## F diffusion along the Σ5 (210)[001] symmetric tilt grain boundary in bcc Mo
DFT (PBEsol) results
remark: the same calculation in r2SCAN missed its lab check
interstitial F migration energy along [001]: 0.47 eV
interstitial F migration energy along [1$\bar{2}$0]: 1.73 eV